- TiWAl4 in F-43m, cubic: DFT-r2SCAN density of states within about 0.4 eV of the Fermi level 0.684 states/eV per atom
- ZrSnS3Te in P2, monoclinic, 2/2 superlattice: DFT-PBE hole mass (harmonic mean over directions) 2.415 m_e
- MgCuCo2N in P4/mmm, 2 + 2 superlattice: MACE-MPA-0 (machine-learned potential) formation energy 0.2 eV/atom
- Sn2Ge2Se2TeS in Pm, monoclinic, 2/2 superlattice: rVV10 volume 28 Å³/atom